First-principles data

FeNiSn (F$\bar{4}$3m) / PET-OMat-S (machine-learned potential) / longitudinal speed of sound in a polycrystal 4.455 km/s / transverse speed of sound in a polycrystal 2.037 km/s / elastic Debye temperature 267.4 K
TaTi$_{3}$V$_{6}$W$_{2}$ (R$\bar{3}$m), R$\bar{3}$m-ordered, unlike-pair fraction 50% / DFT (PBEsol) / longitudinal speed of sound in a polycrystal 5.193 km/s / transverse speed of sound in a polycrystal 2.164 km/s / elastic Debye temperature 295.6 K